Computed values

r2SCAN meta-GGA predicts that the neutral oxygen vacancy in lanthanum scandate (LaScO3) [P-6m2, No. 187] (vs. pure elements, 45 atoms/cell) has a formation enthalpy of 5.9 eV.
HSE06 hybrid DFT predicts that the (110) surface of GaTaO4 [C2/m] (3.6 Å film) has an ionisation energy of 8.4 eV.
PBEsol+U predicts that BaCuO4 [P-1, No. 2] has a calculated E_g^dir of 0.924 eV.
r2SCAN meta-GGA predicts that GeLa6Te5 [C2/m, No. 12] has a density of electronic states g(E) within roughly 0.4 eV on either side of the Fermi level of 0.545 states/eV per atom.
GGA-PBEsol predicts that neutral antisite phosphorus on the gallium sublattice (site 4 of 4) in Ga6N5P [R3, No. 146] (vs. pure elements, 24 atoms/cell) has a formation enthalpy of 3.4 eV.
DD-r2SCANH predicts that a gallium atom occupying a zinc lattice site in CuO8P2Zn2 [P-1, No. 2] (site fraction 1/4) has a calculated largest gap near E_F of 1.922 eV, a calculated HOMO-LUMO energy gap ΔE_HL of 1.062 eV, a net spin magnetization integrated over the cell of 1 Bohr magnetons and a largest atomic spin magnetic moment of 0.810 Bohr magnetons.
SCAN+rVV10 gives Ni4InSn6 [I-42m] a density of electronic states g(E) within roughly 0.4 eV on either side of the Fermi level of 0.494 states/eV per atom.
HSE06 hybrid DFT predicts that the (0001) trigonal Cl6InNa3 surface [P-31c, No. 163] (thickness t = 12.4 Å) has an average nearest-neighbor distance of 2.608 Å, a slab thickness between the outermost nuclei of 9.368 Å and a shortest interatomic distance d_min of 2.457 Å.